{"formula": "monoclinic GdScO₃", "sg": "P2₁/m", "xc": "PBEsol", "lowest optical phonon frequency at Γ (imaginary shown as negative) [cm-1]": 107.1}
{"formula": "tetragonal CaTaGe", "sg": "P4/nmm", "xc": "PBEsol", "lowest optical phonon frequency at Γ (imaginary shown as negative) [cm-1]": 122.5}